Computed values

Calculations on the reaction Si-H + NH3 → Si-NH2 + H2 of one molecule with one Si-H bond in hydrogenated amorphous silicon carbonitride (a-SiCN:H, 39 at.% H, Si36N22C28H54 cell) (at one 1.49 Å bond picked as typical, with the attacked Si bonded to 1 H and 3 C, and the leaving H to 1 Si, in the product) with r2SCAN+rVV10 (remark: the glass is a bond-switching model) yield a Si–N distance (attacked atom to the molecule's N) of 1.73 Å.
With PBEsol on r2SCAN+rVV10 geometries, we obtain for an isolated HfO2(011) slab of 5 cation layers cleaved from the bulk polar orthorhombic Pmn21 phase (orientation given for a 3.4 × 5.1 × 3.8 Å bulk cell, fluorine added as F⁻ to the positive face and substituted for oxygen on the negative face, 1 per face per 43 Å² cell) (remark: not checked against measurements; it may have no barrier to the lower form; only metastable) a vacuum level (VL) offset of the +P face with respect to the −P face of 0.41 eV.
With rev-vdW-DF2, we obtain for C in place of one Ta atom 2.2 Å below the Ta(110) surface (C relaxes off the site) (remark: metastable, as a structure with a displaced host atom lies over 1 eV lower) a Δz of C from the topmost clean-surface atoms (positive outward) of -1.28 Å, an off-center displacement of C of 1.51 Å, a nearest-neighbor C–Ta distance of 2.10 Å, a QTAIM charge of C of -1.61 e and a maximum atomic displacement d_max in the host of 0.43 Å.
Calculations on an O atom (bonded to 3 In; 3.08 Å from the defect) at interstitial H (charge -1; as H on metal; nearest metals In at 1.9 Å, In at 2.3 Å, Zn at 2.6 Å, Zn at 2.9 Å and In at 3.2 Å) in amorphous In-Zn oxide (In:Zn = 5:1) with HSE06 on r2SCAN geometries (remark: such values missed their lab check; a learned potential made the glass; usually not the lowest form at this charge) yield a ¹⁷O QCC (C_Q) of 4.94 MHz.